r2SCAN meta-GGA predicts that Zr2FeAl3 (R-3m) has a slope of ln(magnetic moment) vs. ln(volume) of 0.99 and an incompressibility K of 122 GPa.
r2SCAN meta-GGA predicts that hexagonal Co$_3$Mg$_2$Si (P6$_3$/mmc, No. 194) has a slope of ln(magnetic moment) vs. ln(volume) of 0.81 and an incompressibility K of 125 GPa.
r²SCAN+U gives rhombohedral nickelous nitrate (R-3, No. 148) a slope of ln(magnetic moment) vs. ln(volume) of -0.03 and an incompressibility K of 50.8 GPa.
r2SCAN meta-GGA gives cubic ZnRhCoTa (F-43m, No. 216) a slope of ln(magnetic moment) vs. ln(volume) of 1.34 and an incompressibility K of 213 GPa.
r2SCAN meta-GGA predicts that tetragonal Pt$_9$FeCr$_2$ (P4/mmm, No. 123) has a slope of ln(magnetic moment) vs. ln(volume) of 0.57 and an incompressibility K of 243 GPa.
r2SCAN meta-GGA predicts that orthorhombic Sn$_2$Zn$_2$La$_3$ (Immm, No. 71) has a slope of ln(magnetic moment) vs. ln(volume) of -1.61 and an incompressibility K of 57.9 GPa.
r2SCAN meta-GGA gives tetragonal Pt$_6$CoHf (P4/mmm, No. 123) a slope of ln(magnetic moment) vs. ln(volume) of 0.48 and an incompressibility K of 244 GPa.
r2SCAN meta-GGA predicts that tetragonal Zn$_3$Co (I4/mmm, No. 139) has a slope of ln(magnetic moment) vs. ln(volume) of 1.52 and an incompressibility K of 125 GPa.
r2SCAN meta-GGA predicts that tetragonal Sn$_3$Ca$_5$O (I4/mcm, No. 140) has a slope of ln(magnetic moment) vs. ln(volume) of -1.38 and an incompressibility K of 36.8 GPa.
r2SCAN meta-GGA predicts that cubic GaRuMo$_6$ (Pm-3, No. 200) has a slope of ln(magnetic moment) vs. ln(volume) of 2.73 and an incompressibility K of 259 GPa.
r2SCAN meta-GGA predicts that cubic AlVMn$_2$ (Fm-3m, No. 225) has a slope of ln(magnetic moment) vs. ln(volume) of 1.00 and an incompressibility K of 106 GPa.
r2SCAN meta-GGA gives cubic inverse Heusler SnRhMn$_2$ (F-43m, No. 216) a slope of ln(magnetic moment) vs. ln(volume) of 0.54 and an incompressibility K of 128 GPa.